Simulation summary

At the DFT (PBEsol) level, Ru on the Al site in B2 iron monoaluminide (1 in 16) shows a cell parameter a of 2.847 Å, a mean distance between the dopant and its 8 nearest neighbours of 2.466 Å and a ΔV/V (per-atom volumes) of 0.152 %.
According to r2SCAN meta-GGA, Cl on the Se site in tetragonal Sc2CuSe4 (I41/amd, #141) (1 in 16) has a DOS near E_F (about ±0.4 eV) of 0.465 states/eV per atom.
At the r2SCAN+SOC level, the (10-10) surface plane of hexagonal HfPdAs (P-62m, #189) (5.7 Å film) (remark: doubtful: it includes the strain energy of another functional's geometry) shows a γ_surf of 1.58 J/m^2.
According to DFT-LDA, a (101) slab of Ca2ScPd3 (about 10 Å thick (on the ordered crystal's own axes), with La for the outermost Ca) has a DOS near E_F (about ±0.2 eV) of 0.719 states/eV per atom.
According to rev-vdW-DF2, monoclinic Ca3Hg2As2P2 (Cm, #8) has a DOS near E_F (about ±0.4 eV) of 0.116 states/eV per atom.
According to r2SCAN+SOC, neutral antisite Sn on the Ge sublattice (4-fold site) in tetragonal ordered LaZn2Sn0.5Ge1.5 (P-4m2, #115) (30-atom cell, from the pure elements) has a formation energy E_f of 0.19 eV.
According to rVV10, a two-dimensional structure of tetragonal Ni5SiSe2 (I4/mmm, #139) (1 layer) has an electron work function of 4.72 eV.
At the HSE06 hybrid DFT level, Pd on the vanadium site in tetragonal MgV2O4 (I41/amd, #141) (1 in 8) shows a M_tot per cell of 1 μB and a maximum atom-resolved spin moment of 1.652 μB.
According to r2SCAN meta-GGA, the (0001) surface of Pd2Se3 (R-3c) (10.9 Å film) has a γ_surf of 0.16 J/m^2.
At the r2SCAN meta-GGA level, tetragonal CaAg3In (I4mm, #107) shows a computed VBM–CBM gap of 0.00 eV.
According to DFT (PBEsol), tetragonal CsCdBr2Cl (P4/mmm, #123) (remark: doubtful: the cell and its end members may not have kept one structure) has an energy relative to the composition-weighted average of CsCdCl3 and CsCdBr3 in their Pm-3m forms of 4.306 meV per atom.
According to HSE06 hybrid DFT, the (010) surface of HgZn3STe3 (Amm2) (21.2 Å film) has a computed direct gap E_g,dir of 0.971 eV.
At the vdW-DF2 level, a neutral La vacancy (14-fold site) in La3YGa4 (P4/mmm) (32-atom cell, from the pure elements) (remark: doubtful: it includes the strain energy of another functional's geometry) shows a formation energy E_f of 1.39 eV.
According to r2SCAN+SOC, the (0 1 0) surface plane of orthorhombic ordered Hg0.5Zn0.5S (Pna21, #33) (15.9 Å film) has a computed direct gap E_g,dir of 1.514 eV.
According to vdW-DF2, the (1 0 1) surface plane of tetragonal yttrium orthoniobate (14.0 Å film) has an electron affinity (EA) of 2.34 eV.
At the SevenNet-0 (machine-learned potential) level, monoclinic ordered Hf2.5Zr0.5Ir2Cu (C2/m, #12) (remark: doubtful: it relaxed to a cell whose proportions differ from the given one's by over 8%) shows a Hill shear modulus of 20.80 GPa, a polycrystalline Young's modulus (Hill) of 59.77 GPa, a maximum zone-centre vibrational frequency of the computational cell of 174.9 cm-1, a polycrystalline Poisson's ratio ν (Hill average) of 0.437, a longitudinal sound velocity v_l (polycrystalline) of 3.551 km/s and a transverse sound velocity v_t of the polycrystalline aggregate of 1.188 km/s.
At the HSE06 hybrid DFT level, the (11-20) surface plane of trigonal RbTlS (P3m1, #156) (4.3 Å film) shows an ionization energy of 4.02 eV.
At the HSE06 hybrid DFT level, neutral H at an interstitial site in rhombohedral La2AsTe (R-3m, #166) (28-atom cell) shows a DOS near E_F (about ±0.4 eV) of 0.310 states/eV per atom.
At the SCAN+rVV10 level, a two-dimensional structure of trigonal Sc2Se3 (scandium sesquiselenide) (P-3m1, #164) (2 layers) shows a cleaving energy of 0.21 J/m^2.
At the vdW-DF3-opt1 level, hexagonal La2Cu3Al (P63/mmc, #194) (remark: doubtful: it includes the strain energy of another functional's geometry) shows a formation energy from the elements of -0.27 eV per atom.
According to r2SCAN+SOC, monoclinic Sr7In3O2 (P2/m, #10) has a DOS near E_F (about ±0.4 eV) of 0.414 states/eV per atom.
According to optB86b-vdW, the (1 0 0) surface plane of tetragonal Ta4Ir (I4/m, #87) (10.7 Å film) has a DOS near E_F (about ±0.2 eV) of 0.947 states/eV per atom.
According to r2SCAN meta-GGA, orthorhombic LaScPtNiZn4 (Amm2, #38) has a D_calc of 8.132 g cm⁻³, an average nearest-neighbor distance of 2.540 Å, a cell parameter a of 7.556 Å, a b-axis length of 3.932 Å, a lattice constant c of 9.611 Å and a mean nearest-neighbor distance d_NN(La) of 2.723 Å.
According to DSH+SOC, monoclinic HfSi2O6 (C2/c, #15) has a computed largest energy gap near the Fermi level of 9.656 eV and a computed HOMO-LUMO gap of 9.656 eV.